amorphous SiO2 surface with 4.1 OH nm⁻², etch step (*O)2Si(OH)2 + H2O(g) + H2O(g) → (*O)Si(OH)3 + *OH + H2O(g) (H2O breaking the Si-O back bond, with a second H2O as the proton's relay), initial Si site coordination: 4 O at 1.60/1.63/1.64/1.64 Å, A_cell = 1.45 nm² / ωB97M-V//r2SCAN+rVV10 (remark: r2SCAN+rVV10 missed its lab check on barriers; a higher saddle may lie on the way; one patch of a glass that a learned potential made; one site of one small amorphous model; the surface is metastable, as it has a lower form) / forward activation barrier starting from the adsorbed reactant: 1.23 eV / TS energy relative to separated reactants: -0.01 eV
otherwise hydrogen-terminated Si(001) 2x1 surface with rebonded SB-type steps, reaction SiH3Cl(g) → SiH3* + Cl* (dissociative adsorption) at the two atoms of the upper terrace's last dimer (bare Si and bare Si), cell cross-section 4.73 nm² parallel to the surface / HSE06-D3(BJ)//r2SCAN+rVV10 with a CCSD(T) cluster correction (remark: r2SCAN+rVV10 missed its lab check on barriers) / surface reaction barrier from the adsorbed reactant, E_act: 0.28 eV / transition state energy with respect to the isolated reactants: 0.02 eV / reverse activation energy: 2.27 eV / overall barrier height, largest energy difference between any state and a later, higher one: 0.28 eV
β-phase Si3N4(0001) covered by 6.0 OH and 6.0 NH per nm², reaction O-H* + Ru(chd)(CO)3 → O-Ru(CO)3(chd·H)* (Ru(chd)(CO)3 = tricarbonyl(1,3-cyclohexadiene)ruthenium), cell footprint 1.50 nm² / rev-vdW-DF2//r2SCAN+rVV10 (remark: r2SCAN+rVV10 missed its lab check on barriers; a lower path may exist; the slab has a lower form) / ETS − EIS, with the adsorbed state as initial state (IS): 1.21 eV / TS energy relative to separated reactants: 0.68 eV
Si0.5Ge0.5(100)-(2×1), with one Cl on each dimer atom, reaction Cl* + SiH2Cl2 → H* + SiHCl3, 1.22 nm² cell / r2SCAN+rVV10 (remark: this method missed its lab check on barriers; one random arrangement of the alloy) / ETS − EIS, with the adsorbed state as initial state (IS): 1.38 eV / TS energy relative to separated reactants: 1.13 eV
Ge(100)-(2×1), with one H on each dimer atom, etch step (*Ge)2(*GeH)GeH + HF(g) + HF(g) → (*Ge)2(*GeH)GeF + HF(g) + H2(g) (HF replacing H, with a second HF as the proton's relay), 1.28 nm² cell / r2SCAN+rVV10 (remark: this method missed its lab check on barriers) / E(TS) − E(adsorbed reactants): 1.12 eV / barrier height relative to the separated reactants: 0.50 eV / reverse activation energy relative to the adsorbed products: 1.48 eV